{"formula": "Fe2Mn", "sg": "P-3m1", "xc": "WC", "magnetic moment per atom [μ_B/atom]": 1.65}
{"formula": "ZrTi2SrO6", "sg": "P4/mmm", "xc": "PBE", "remark": "doubtful", "magnetic moment per atom [μ_B/atom]": 0.03}